DFT results

InGaZnO4 (amorphous), In atom (bonded to 6 O at 2.10 to 2.35 Å), defect-free, quenched sample 3 by HSE06 on r²SCAN geometries (remark: such values missed their lab check, which had only other elements; a learned potential made the glass) => ¹¹⁵In NQCC (C_Q) 135 MHz